Within DFT (r2SCAN), Ra2Fe2OSe2F2 (I4/mmm) is found to have an electron occupation of the 2p subshell per fluorine atom of 5.8 and a mean energy of the filled fluorine 2p states measured from the valence band edge of -5.31 eV.

Within r²SCAN+rVV10, K2AgCl3F (Immm) is found to have an electron occupation of the 3p subshell per potassium atom of 6.0, an occupied K 3p band centre relative to E_F of -12.24 eV, an electron occupation of the 4d subshell per silver atom of 9.5, an occupied Ag 4d band centre relative to E_F of -3.26 eV, an electron occupation of the 3p subshell per chlorine atom of 5.6 and an occupied Cl 3p band centre relative to E_F of -2.19 eV.

Within DFT (r2SCAN), FeRhSe4 (P21/c) is found to have an electron occupation of the 3d subshell per iron atom of 6.6, an occupied Fe 3d band centre relative to E_F of -2.75 eV, an electron occupation of the 4d subshell per rhodium atom of 8.0, an occupied Rh 4d band centre relative to E_F of -3.35 eV, an electron occupation of the 4p subshell per selenium atom of 4.3 and an occupied Se 4p band centre relative to E_F of -4.53 eV.

Within r²SCAN+rVV10, Rb2Sr2US6 (C2/m) is found to have an electron occupation of the 4p subshell per rubidium atom of 6.0, a mean energy of the filled rubidium 4p states measured from the valence band edge of -10.02 eV, an electron occupation of the 6d subshell per uranium atom of 2.9, an electron occupation of the 5f subshell per uranium atom of 2.7, a mean energy of the filled uranium 5f states measured from the valence band edge of -0.93 eV and an electron occupation of the 3p subshell per sulfur atom of 4.9.

Within r²SCAN+rVV10, Cs2AgTaS4 (Fddd) is found to have an electron occupation of the 5p subshell per cesium atom of 6.0, a mean energy of the filled cesium 5p states measured from the valence band edge of -7.71 eV, an electron occupation of the 4d subshell per silver atom of 9.8, a mean energy of the filled silver 4d states measured from the valence band edge of -3.33 eV, an electron occupation of the 5d subshell per tantalum atom of 3.7 and an electron occupation of the 3p subshell per sulfur atom of 4.8.

Within r²SCAN+rVV10, Rb2Tl2HgBr6 (C2/m) is found to have an electron occupation of the 4p subshell per rubidium atom of 6.0, a mean energy of the filled rubidium 4p states measured from the valence band edge of -9.79 eV, an electron occupation of the 6s subshell per thallium atom of 1.9, a mean energy of the filled thallium 6s states measured from the valence band edge of -3.64 eV, an electron occupation of the 6p subshell per thallium atom of 0.8 and an electron occupation of the 5d subshell per mercury atom of 10.

C22H14O3 (P-1) was studied in r²SCAN+rVV10, where its electron occupation of the 2p subshell per carbon atom equals 2.8, its mean energy of the filled carbon 2p states measured from the valence band edge equals -4.52 eV, its electron occupation of the 1s subshell per hydrogen atom equals 0.7, its mean energy of the filled hydrogen 1s states measured from the valence band edge equals -5.36 eV, its electron occupation of the 2p subshell per oxygen atom equals 4.5 and its mean energy of the filled oxygen 2p states measured from the valence band edge equals -3.80 eV.

Within DFT (r2SCAN), Sc2Rh2GaAl3 (Cm) is found to have an electron occupation of the 4p subshell per gallium atom of 2.4, an occupied Ga 4p band centre relative to E_F of -3.08 eV, an electron occupation of the 3p subshell per aluminum atom of 2.2 and an occupied Al 3p band centre relative to E_F of -3.10 eV.

Ca2Zn16Al (R3m) was studied in DFT (r2SCAN), where its electron occupation of the 3d subshell per zinc atom equals 10, its occupied Zn 3d band centre relative to E_F equals -7.78 eV, its electron occupation of the 3p subshell per aluminum atom equals 3.6 and its occupied Al 3p band centre relative to E_F equals -3.61 eV.

Within DFT (r2SCAN), Y2Fe2RhIr2B4 (Fmmm) is found to have an electron occupation of the 4d subshell per yttrium atom of 2.0, an occupied Y 4d band centre relative to E_F of -2.95 eV, an electron occupation of the 3d subshell per iron atom of 6.7, an occupied Fe 3d band centre relative to E_F of -2.75 eV, an electron occupation of the 4d subshell per rhodium atom of 8.2 and an occupied Rh 4d band centre relative to E_F of -3.39 eV.

Within r²SCAN+rVV10, Ag3TeSe2 (C2/m) is found to have an electron occupation of the 4p subshell per selenium atom of 4.6 and an occupied Se 4p band centre relative to E_F of -3.09 eV.

BiMgF6 (P-31c) was studied in DFT (r2SCAN), where its electron occupation of the 6s subshell per bismuth atom equals 1.5, its mean energy of the filled bismuth 6s states measured from the valence band edge equals -7.86 eV, its electron occupation of the 6p subshell per bismuth atom equals 0.9, its mean energy of the filled bismuth 6p states measured from the valence band edge equals -4.93 eV, its electron occupation of the 2p subshell per fluorine atom equals 5.6 and its mean energy of the filled fluorine 2p states measured from the valence band edge equals -3.25 eV.

Within DFT (r2SCAN), cubic CsClO4 (F-43m) is found to have an electron occupation of the 5p subshell per cesium atom of 6.0, a mean energy of the filled cesium 5p states measured from the valence band edge of -5.43 eV, an electron occupation of the 3p subshell per chlorine atom of 1.4, a mean energy of the filled chlorine 3p states measured from the valence band edge of -6.96 eV, an electron occupation of the 2p subshell per oxygen atom of 4.7 and a mean energy of the filled oxygen 2p states measured from the valence band edge of -2.49 eV.

YbPt(CO3)2 (P-1) was studied in DFT (r2SCAN), where its electron occupation of the 2p subshell per carbon atom equals 1.4, its occupied C 2p band centre relative to E_F equals -9.92 eV, its electron occupation of the 2p subshell per oxygen atom equals 4.4 and its occupied O 2p band centre relative to E_F equals -6.95 eV.

HgGa2Br8 (C2/c) was studied in r²SCAN+rVV10, where its electron occupation of the 5d subshell per mercury atom equals 10, its mean energy of the filled mercury 5d states measured from the valence band edge equals -5.61 eV, its electron occupation of the 4s subshell per gallium atom equals 1.0, its mean energy of the filled gallium 4s states measured from the valence band edge equals -7.16 eV, its electron occupation of the 4p subshell per gallium atom equals 1.6 and its electron occupation of the 4p subshell per bromine atom equals 5.3.

Am3Si6N11 (P4bm) was studied in DFT (r2SCAN), where its electron occupation of the 2p subshell per nitrogen atom equals 4.4 and its mean energy of the filled nitrogen 2p states measured from the valence band edge equals -3.84 eV.